Computed values

formula & space group & system & method & remark & result \\
\hline
Cu₃Se₂ & P4̄2₁m, #113 & (100) slab, 12.5 Å thick & GGA-PBEsol & - & work function 5.5 eV \\
TiZrCN & P4/mmm, #123 & - & GGA-PBEsol & - & lowest optical phonon at the zone centre (negative if imaginary) 236.8 cm⁻¹ \\
SrPd₂Ge₂ & I4/mmm, #139 & (100) slab, 6.5 Å thick & r²SCAN & - & density of states within about 0.2 eV of the Fermi level 0.497 states/eV per atom \\
beta-Ga2O3 & C2/m & (100) surface, 11.9 Å film & GGA-PBE & - & ionization potential 7.0 eV \\
FeB-type ZrGe & - & (010) slab, 5.9 Å thick & GGA-PBE & - & mean distance to the nearest neighbour 2.649 Å; distance between the film's outermost nuclei 4.213 Å; shortest distance between two atoms 2.574 Å \\
Fe & - & (111)-oriented slab, approximately 7 Å thick, with Ru on the outermost Fe sites & r²SCAN & - & net moment 2.4 μB per atom \\
Ga₂Al₃P₄As & R3m, #160 & (112̄0) slab, 5.8 Å thick & vdW-DF-C09 & doubtful: it includes the strain energy of another functional's geometry & surface energy 1.1 J/m² \\
GeBi₂I₂ & R3̄m, #166 & nanosheet, layer count 2 & LDA & - & cleavage energy 0.2 J/m² \\